Computed values

Q: What does HSE give for LuOF [R-3m]?
A: The calculated VBM–CBM gap is 6.87 eV.

Q: What does HSE give for ScMnSb2 [P-3m1]?
A: The polycrystalline shear wave velocity is 2.177 km s⁻¹ and the Debye temperature derived from elastic moduli is 250.2 K.

Q: What does PET-OMat-S (machine-learned potential) give for Hf2W2C3 [C2/m]?
A: The VRH shear modulus G is 134.3 GPa, the E_VRH is 337.6 GPa, the Voigt-Reuss-Hill Poisson ratio ν_VRH is 0.257, the speed of sound (longitudinal, polycrystalline) is 5.402 km s⁻¹, the polycrystalline shear wave velocity is 3.092 km s⁻¹ and the Debye temperature derived from elastic moduli is 436.7 K.

Task: estimate the r²SCAN result for Fe7Mo [P-6m2] (remark: doubtful: it relaxed to a cell whose proportions differ from the given one's by over 8%).
Answer: heat of formation 0.28 eV per atom

Q: What does DFT-LDA give for Al2Mg2S3Te2 [P-3m1]?
A: The average volume per atom is 23.3 A^3/atom.

Q: What does N12-SX give for BiYNa2Te4 [P2/m]?
A: The calculated VBM–CBM gap is 1.97 eV.

Task: estimate the r²SCAN result for SrMg6Al2 [P4/mmm] (-0.75% biaxial strain in the (001) plane) (remark: doubtful).
Answer: density of electronic states g(E) within roughly 0.2 eV on either side of the Fermi level 0.350 states/eV per atom

Q: What does SevenNet-l3i5 (machine-learned potential) give for L21 FeCo2Si?
A: The average volume per atom is 11.1 A^3/atom.

Q: What does EV93 give for In2Ca3O5Se [P4/mmm]?
A: The electron effective mass m* is 0.24 m0.

Task: estimate the HLE17 result for Cu3Ti2 [P4/nmm] (+3.6% equibiaxial strain in (001)).
Answer: density of electronic states g(E) within roughly 0.2 eV on either side of the Fermi level 0.616 states/eV per atom, spin polarization ratio near the Fermi energy 9.42 % and largest local spin magnetic moment μ_spin 0.886 μ_B

Task: estimate the HSE result for SnCd2Pb2Se5 [R3m] (R3m site ordering, fraction of unlike pairs = 12%) (remark: doubtful: it includes the strain energy of another functional's geometry).
Answer: energy relative to the R-3m ordering with 0% unlike pairs 0.143 meV/atom

Task: estimate the rVV10 result for C5FeSe5 [C2/c].
Answer: average volume per atom 24.3 A^3/atom

Q: What does r²SCAN give for Mg2HgS2Te [P3m1] (+1% axial strain in the [0001] direction)?
A: The average volume per atom is 27.0 A^3/atom.

Q: What does optB88-vdW give for AlAg3Co4 [Cm] (spin-unpolarized)?
A: The calculated VBM–CBM gap is 0.00 eV.

Task: estimate the HSE12 result for molybdenum mononitride (MoN) [P63/mmc] (+3% [0001]/[11-20] shear strain).
Answer: density of electronic states g(E) within roughly 0.2 eV on either side of the Fermi level 0.249 states/eV per atom, energy relative to the unstrained structure 7.785 meV/atom and tangential stress 8.428 GPa

Task: estimate the r2SCAN+D3(BJ)-ATM result for C8H20Cl4Se2Sn [P21/c] (at 2 GPa).
Answer: orientationally averaged effective hole mass (harmonic average) 2.501 m0

Task: estimate the GGA-PBEsol result for ZrCa2O4 [I4/mmm].
Answer: calculated VBM–CBM gap 3.02 eV

Q: What does HSE give for Ga2ScYN4 [R3m] (at the lattice parameters of YScIn2N4) (remark: doubtful: a control may not isolate what it is meant to, or may not be quite as described)?
A: The calculated minimum vertical band gap is 1.897 eV.

Q: What does rVV10 give for C21H12OTe2 [P2/c]?
A: The electron effective mass m* is 1.99 m0.

Q: What does r²SCAN give for Al10GaInN10As2 [P1] (+2% axial strain in the [100] direction)?
A: The lattice parameter a is 6.302 Å, the unit-cell parameter b is 6.572 Å, the unit-cell parameter c is 8.554 Å, the calculated density is 4.090 g cm⁻³, the mean NN distance is 1.942 Å and the smallest first-neighbour distance of indium is 2.184 Å.

Task: estimate the SCAN result for Cs2SnCl2At2 [I4/mmm] (at 1 GPa).
Answer: orientationally averaged effective hole mass (harmonic average) 0.293 m0

Task: estimate the GGA-PBEsol result for MnPdP [P4/nmm] (on the lattice of MnNiP).
Answer: calculated VBM–CBM gap 0.00 eV

Q: What does rev-vdW-DF2 give for Hf2ZrSn2S10 [P-3m1]?
A: The average volume per atom is 22.5 A^3/atom.

Q: What does HSE give for Rb2TeCl4Br2 [I4/mmm]?
A: The calculated minimum vertical band gap is 3.310 eV and the orientationally averaged effective hole mass (harmonic average) is 1.357 m0.

Task: estimate the optPBE-vdW result for Fe8PtPdCo2 [C2/m] (remark: doubtful: it includes the strain energy of another functional's geometry).
Answer: heat of formation 0.04 eV per atom

Task: estimate the r²SCAN result for Be4CdS3Te2 [Imm2].
Answer: K_0 72 GPa

Task: estimate the PET-OMat-S (machine-learned potential) result for Cu2NiCo3 [P4mm] (+0.5% equibiaxial strain in (001)).
Answer: energy relative to the unstrained structure 0.341 meV/atom and mean in-plane stress (negative in compression) 0.967 GPa

Task: estimate the DFT-LDA result for V3ZrS8 [R-3m] (on the lattice of Hf3ZrS8).
Answer: net magnetic moment μ 0.26 μB/atom

Q: What does BEEF-vdW give for InAu4Sb3 [Cmmm]?
A: The heat of formation is -0.04 eV per atom.

Task: estimate the HSE result for calcium oxide (CaO).
Answer: lattice parameter a 4.798 Å, calculated density 3.372 g cm⁻³, mean NN distance 2.399 Å, smallest first-neighbour distance of calcium 2.399 Å and largest Ca–ligand distance in the first coordination shell 2.399 Å
In the lab, CaO (Fm-3m) shows a = 4.818 Å (B1, 298 K, recovered after high-pressure laser heating, powder XRD) and a density of 3.32 g/cm³ (theoretical density).

Q: What does LMBJ give for PbSnCdMgS4 [I-4]?
A: The orientationally averaged effective hole mass (harmonic average) is 0.964 m0.

Q: What does vdW-DF-C09 give for Ir8W [I4/mmm]?
A: The density of electronic states g(E) within roughly 0.2 eV on either side of the Fermi level is 0.758 states/eV per atom.